{"compound": "As4SSe5", "system": "2D form", "method": "DFT-PBE", "ΔE_mix vs. isostructural 2D As2S3 and 2D As2Se3 [meV per atom]": 4.942}
{"compound": "As4Se3S3", "system": "sheet", "method": "DFT-PBE", "ΔE_mix vs. isostructural 2D As2S3 and 2D As2Se3 [meV per atom]": 2.064}